Calculated properties

According to transition-state theory on HSE06-D3(BJ)//r2SCAN+rVV10 with a ωB97M-V cluster correction, the reaction P(SiH3)3(g) + Cl* → P(SiH3)2* + SiH3Cl(g) (exchange with a surface group; the two bonds swap partners) at a surface Si atom on chlorine-terminated Si(111) surface (A_cell = 1.15 nm²) (remark: not checked against measurements) has a base-10 logarithm of the forward reaction rate constant (s⁻¹) from the adsorbed complex at 800 °C of -6.2 and a base-10 logarithm of the forward reaction rate constant (s⁻¹) from the adsorbed complex at 1000 °C of -3.9.
At the r²SCAN level, a Zn atom (bonded to 4 O; 3.14 Å from the defect) at an O vacancy (charge 0; the missing O was bonded to 1 Ga and 3 Zn; nearest metals Zn at 1.5 Å, Ga at 1.7 Å, Zn at 2.0 Å, Zn at 3.1 Å and Zn at 3.2 Å) in amorphous Ga-Zn-O with Ga:Zn = 1:2 (remark: such values missed their lab check; a learned potential made the glass) shows a zinc-67 quadrupolar coupling C_Q of -27.1 MHz and an electric-field-gradient (EFG) asymmetry η of 0.50.
According to transition-state theory on optB88-vdW//r2SCAN+rVV10 (no better than guessing on published processes), the initial uptake of MoO2Cl2 after the inhibitor butylphosphonic acid (100 Pa; a full layer wherever it stays) on bare TiN(100) surface versus an amorphous HfO2 surface with 6.7 OH per nm² (precursor pressure of 10 Pa) (remark: r2SCAN+rVV10 missed its lab check on sticking probabilities; first steps on ideal surfaces, not a film's selectivity; one patch of a glass that a learned potential made; the limits are for a further step that takes 1 s or no time; this approach missed its lab check on selectivity; uptake on HfO2 is rough; uptake on TiN(100) is rough) has a lower bound of log10 of the TiN(100)-to-HfO2 uptake-rate ratio at 250 °C of -35.0, a lower bound of log10 of the TiN(100)-to-HfO2 uptake-rate ratio at 400 °C of -30.4, a lower bound of log10 of the TiN(100)-to-HfO2 uptake-rate ratio at 550 °C of -27.6, an upper limit of log10 of the uptake rate on TiN(100) over that on HfO2 at 250 °C of -22.0, an upper limit of log10 of the uptake rate on TiN(100) over that on HfO2 at 400 °C of -17.3 and an upper limit of log10 of the uptake rate on TiN(100) over that on HfO2 at 550 °C of -14.3.
At the r2SCAN-D4/SMD//B3LYP-D4 level, the Ti(OH)3-NH2 + H3PO4 reaction in water (Ti–N cleavage, cluster model of an oxidized Ti nitride surface) (3 additional explicit H₂O, etchant at 1 mol L⁻¹, path starting with binding of the new group at the metal center) (remark: this method missed its lab check; the change with temperature is unreliable; the metal has fewer neighbors than in many solids, so may react far more easily than its film; the metal may hold too few waters; ωB97M-V's barriers on metals are below measured ones) shows a per-bond log10 TST rate (rate in s⁻¹) for 1 M etchant at T = 80 °C of 7.4 and a per-bond log10 TST rate (rate in s⁻¹) for 1 M etchant at T = 160 °C of 8.7.